1. tetragonal ordered ZnS0.5Se0.5 [P-4m2], neutral Cu_i center, 32-atom supercell: GGA-PBEsol largest displacement magnitude among host-lattice atoms 0.116 Å
2. monoclinic GaAl2N3 [Cm], neutral O_i center, 36-atom supercell: GGA-PBEsol largest displacement magnitude among host-lattice atoms 0.551 Å